trigonal BiAsPI (P3m1), 1 GPa by DFT (PBEsol) => relative change in volume ΔV/V_0 -2.157 %
trigonal Co7GeSi (P3m1), 3 GPa by DFT (PBE) => relative change in volume ΔV/V_0 -1.450 %
hexagonal In2GaAlS6 (P-6m2), 1 GPa by DFT (PBEsol) => relative change in volume ΔV/V_0 -1.170 %
hexagonal InAlN2 (P-6m2), 8 GPa by r2SCAN meta-GGA => relative change in volume ΔV/V_0 -4.086 %
hexagonal Cu2AsCl (P-6m2), 8 GPa by PBE+D3(BJ) => relative change in volume ΔV/V_0 -12.42 %
tetragonal Li2TaNbO6 (P4/m), 20 GPa by DFT (PBE) => relative change in volume ΔV/V_0 -10.07 %
LiPbN (P42/mmc), at 3 GPa by DFT (PBE) => relative change in volume ΔV/V_0 -4.610 %
PbSnHf2O6 (P4/mmm), at 3 GPa by DFT (PBEsol) => relative change in volume ΔV/V_0 -1.582 %